formula & symmetry & theory & heat of formation [eV/atom] & experimental value \\
\hline
CsCl-type TlI & Pm-3m & r2SCAN meta-GGA & -0.74 & TlI (II, Cmcm): formation enthalpy = -124 kJ/mol, or -0.643 eV/atom (298 K) \\